Computed values

formula, symmetry, case, method, remark, result
SiH2Cl2* → SiH2Cl* + Cl* on Ni/Si-terminated NiSi(111) with 1.9 EtCp/nm² preadsorbed, -, supercell area of 1.54 nm², RPBE//rev-vdW-DF2, "only an estimate, as no saddle converged; the clean surface's cell may differ in width; the clean surface's value is doubtful; it binds differently on the clean surface", "E_TS(covered) − E_TS(clean), both relative to the gas phase -0.24 eV"
ZrSi2, Cmcm, interstitial V, r²SCAN, -, QTAIM atomic charge q(V) 0.42 e; μ(V) 0 μB; relaxation volume 18.3 Å3; closest V-Si contact 2.28 Å; closest V-Zr contact 2.84 Å
wet-etch step in which H3PO4 in water breaks the Zr-O bond of the ZrO2 cluster model Zr(OH)3-OZr(OH)3, -, "explicit solvation by 2 further H2O, 1 mol dm⁻³ etchant, mechanism in which the metal first coordinates the new ligand", B3LYP-D4/C-PCM, "this method missed its lab check; another path, with a much lower barrier, may be taken instead; the metal has fewer neighbors than in many solids, so may react far more easily than its film; the metal may hold too few waters; ωB97M-V's barriers on metals are below measured ones; forms with a further bridge, which can be much lower, were left out", free energy difference at 25 °C between the two points that fix the ωB97M-V barrier (upper minus lower) 34.4 kJ/mol
"GaN (wurtzite), Sr content 4.17% and Ge content 4.17% of cation sites", -, "cell and ions relaxed to zero stress, single Ga44Sr2Ge2N48 SQS cell", LDA, not checked against measurements, electromechanical coupling coefficient k_t² 1.7 %
4H-SiC, P63mc, "Ti on Si's site next to interstitial F, 4H polytype, charge 0, spin 1/2, on the quasi-cubic site of Si, about Cs symmetry, nucleus: C with 4 Si at 1.91 to 1.99 Å and 1 Ti at 2.20 Å, 2.2 Å from the atom with the most spin", r²SCAN on HSE06 geometries, this charge is never the stable one, local spin population from Voronoi analysis 0.054 electrons
Sb on the Si site at the tetragonal MoSi2(110)/Ru(0001) coincidence interface, -, "one solute per 1.24 nm² of interface, lattice-matched at 7:19 surface cells with a 4.2° twist, mismatch strain of 1.6% and 1.3% taken up by Ru", RPBE, "the same calculation in r2SCAN missed its lab check; an idealized interface, with no sites tried inside the Ru; the conductor would break within itself first", "Δ(2γ_int) per solute atom in the Rice-Wang model, solute on the MoSi2 fracture surface (negative = embrittling) -2.06 eV"
a-GaZnO (Ga:Zn = 1:5), -, "12 Ga atoms, pristine, quenched model 4", r²SCAN, such values missed their lab check; a learned potential made the glass, average magnitude of the ⁷¹Ga quadrupole coupling constant C_Q over all Ga atoms 15.1 MHz
adsorbate-free anatase TiO2(101), -, "ordered monolayer of the carboxylic acid C13H23F3O2 (R-COOH → RCOO* + H*, R = 12,12,12-trifluorododecyl, H* on a surface anion), 2.58 molecules per square nanometre, with 1 in the computational cell", BEEF-vdW on rev-vdW-DF2 geometries, not checked against measurements, reaction energy per molecule relative to the uncoated surface and gas-phase molecules (negative = favorable) -1.82 eV
AbBcBbA BcCaCcB-stacked bilayer MoSi2N4 with parallel layer orientation, -, "P = 8 GPa along the layer normal, ABC notation starting at the bottom, uppercase for anion sites", rev-vdW-DF2, not checked against measurements, interlayer separation measured between the facing planes of atoms 2.576 Å; electrostatic potential jump from the vacuum below to the vacuum above 357.4 mV; in-plane rigid-layer mode frequency 31.7 1/cm; out-of-plane rigid-layer mode frequency 62.6 1/cm; difference in mean electrostatic potential at the atomic sites (upper layer minus lower) 349.2 mV
Si(111) surface with each topmost Si atom capped by one CH3, -, "N atom (in N2O; bonded to N, and to C of the surface) of reacted N2O (turned into CH3N2O (with CH3 from the slab, on Si)), coverage 0.87 × 10¹⁴ cm⁻²", PBEsol ΔSCF on r²SCAN+rVV10 geometries, "not checked against measurements; other products may be lower; less sure, as electrons probably drifted into a level that the hole pulls down", chemical shift ΔE_b of the nitrogen 1s binding energy relative to nitrogen bonded to nitrogen in N2O vapour -5.00 eV
rock salt Zn0.67Mg0.33O with Ga on 8.33% of the cation sites and compensating vacancies on 4.17% of the cation sites, -, "stress-free, one quasi-random Zn26Mg16Ga4O48 cell", r²SCAN+rVV10, -, effective CN of O 5.6; average bond length of O 2.098 Å
a-InGaO (In:Ga = 1:1), -, "In atom (with a share of the trapped electrons; neighbours O at 2.14, 2.18, 2.20 and 2.51 Å; nearest metal Ga at 2.67 Å; 1.65 Å from the defect) at an O vacancy (charge 0; the missing O was bonded to 1 In and 2 Ga; nearest metals Ga at 1.5 Å, In at 1.6 Å, Ga at 2.6 Å, Ga at 3.3 Å and In at 3.4 Å)", r²SCAN, a learned potential made the glass, excess s-electron population in the atomic sphere over that of the same atom in the absence of the defect 0.13
bare (110)-oriented tantalum surface, -, "ordered monolayer of the amine C12H27N (R-NH2 → RNH2*, R = dodecyl), 3.72 molecules per square nanometre, with 2 in the computational cell", BEEF-vdW on rev-vdW-DF2 geometries, not checked against measurements, reaction energy per molecule relative to the uncoated surface and gas-phase molecules (negative = favorable) -1.51 eV; work function of the surface without the monolayer 5.01 eV
amorphous Ga-Zn oxide (Ga:Zn = 5:1), -, "12 Zn atoms, defect-free, quenched sample 8", r²SCAN, not checked against measurements; a learned potential made the glass, rms deviation of per-atom initial-state Zn 1s shifts from their mean 0.32 eV; lowest Zn 1s core-electron binding energy (CEBE) shift from the site average in the initial-state picture -0.47 eV; maximum initial-state Zn 1s binding-energy shift relative to the mean over these atoms 0.44 eV
bare bixbyite Y2O3(111), -, "recoil ejection of O from the surface, single recoil event of 11.09 eV, O knocked outward at 0° to the surface normal, starting 1.36 Å below the highest atom, 4 O-Y bonds to the substrate, 1.94 nm² supercell at 0 K", r²SCAN molecular dynamics, -, "mag. moment on the O (atomic spheres, 42.55 fs) 0.97 μB; mag. moment on the O (atomic spheres, 52.71 fs) 1.06 μB; mag. moment on the O (atomic spheres, 63.98 fs) 1.15 μB; mag. moment on the O (atomic spheres, 74.17 fs) 1.20 μB"
rutile SnO2, P42/mnm, "Hg on Sn's site, charge +1, spin 1/2, about C2h symmetry, nucleus: O with 1 Hg at 2.04 Å and 2 Sn at 2.11 Å, 3.01 Å from the atom with the most spin, mean of 2 alike", HSE06, -, isotropic part of the ¹⁷O hyperfine tensor -8.50 MHz; ¹⁷O dipolar hyperfine coupling T (A∥ = a_iso + 2T) -5.95 MHz; C_Q(¹⁷O) -11.3 MHz; EFG asymmetry (V_xx − V_yy)/V_zz 0.85; local spin population from Voronoi analysis 0.031 electrons; s contribution to the site's PAW-sphere spin magnetisation 0.001 electrons
orthorhombic RhSi, "Pnma, no. 62", "vacancy-assisted Mn migration, Rh sublattice, paired with V_Rh, lattice parameters b < a < c", RPBE on r²SCAN geometries, the same calculation in r2SCAN missed its lab check; an upper bound, activation energy for diffusion with a frozen-in vacancy concentration 2.45 eV
AlN, -, "Si substituting for Al adjacent to Ti substituting for Al, charge +1, C1 symmetry, atom: the defect's Si, with 4 N as neighbours", r²SCAN, -, "largest eigenvalue of the on-site force-constant matrix (all other atoms held fixed) 33.8 eV/Å²; self-force constant along the middle principal axis with the rest of the lattice frozen 31.2 eV/Å²; on-site IFC (softest axis, other atoms fixed) 29.7 eV/Å²"
O vacancy with added H near the interface of amorphous Al2O3 on β-Ga2O3(-201), -, "a-Al2O3 side of interface 1, d = 5.0 Å", HSE06, one site in one model; a lower structure may be missing; the passivant doesn't stay bonded at the defect; not checked against measurements, passivation reaction energy (negative if exothermic) exchanging atoms with H2 molecules (Fermi level at mid-gap of β-Ga2O3) -0.72 eV
amorphous Al2O3 capped with amorphous HfO2, -, O atom (bonded to 1 H at 0.98 Å and 2 Hf at 2.17 to 2.26 Å; bonded to the added H; 2.1 Å into the amorphous HfO2 from the interface) at interstitial H (charge +1; 1.9 Å into the amorphous HfO2 from the interface) in a stack, PBEsol ΔSCF on HSE06 geometries, atoms' shifts narrowly missed their lab check; one small model of the interface; includes a wider rearrangement of the stack, "ΔBE (O 1s, same atom, with defect minus without) 1.52 eV; contribution of initial-state effects to the oxygen 1s XPS shift compared with the same atom without the defect 0.79 eV; ΔE_B^final(O 1s), screening term only, vs. the same atom without the defect 0.73 eV"
tetragonal SrTiO3, I4/mcm, "Co on Ti's site, net spin 1 μB at charge 0 and 2 μB at charge -1, in a metastable form at charge -1", HSE06, the spin is unsure; a lower electronic state was found; depends on the cell's size; may include a distortion of the host itself; such values missed their lab check, emission bandwidth at 0 K for electron capture by a center of charge 0 0.56 eV
gaseous In(C5Me5)Me, -, name: methyl(pentamethylcyclopentadienyl)indium, G0W0@ωB97X-D3(BJ)//ωB97X-D3(BJ), not checked against measurements, "binding energy of occupied level 19, counted from the highest, with levels of like energy grouped 21.4 eV; binding energy of occupied level 20, counted from the highest, with levels of like energy grouped 22.3 eV; binding energy of occupied level 21, counted from the highest, with levels of like energy grouped 22.8 eV; binding energy of occupied level 22, counted from the highest, with levels of like energy grouped 23.2 eV; binding energy of occupied level 23, counted from the highest, with levels of like energy grouped 23.4 eV; binding energy of occupied level 24, counted from the highest, with levels of like energy grouped 24.1 eV"
hexagonal La2O3, -, "Ni substituting for La, net spin moment: 3 μB for charge 0, 2 μB for charge -1", DD-r²SCAN, -, mass-weighted lattice relaxation ΔQ between the 0 and -1 charge states 2.35 amu^½ Å; maximum atomic displacement between charge states 0 and -1 0.21 Å
gaseous AlH2(OtBu), -, name: (tert-butoxo)dihydridoaluminium, G0W0@ωB97X-D3(BJ)//ωB97X-D3(BJ), not checked against measurements, "binding energy of occupied level 2, counted from the highest, with levels of like energy grouped 10.5 eV; binding energy of occupied level 3, counted from the highest, with levels of like energy grouped 11.5 eV; binding energy of occupied level 4, counted from the highest, with levels of like energy grouped 12.7 eV; binding energy of occupied level 5, counted from the highest, with levels of like energy grouped 13.0 eV; binding energy of occupied level 6, counted from the highest, with levels of like energy grouped 13.3 eV; binding energy of occupied level 7, counted from the highest, with levels of like energy grouped 14.0 eV"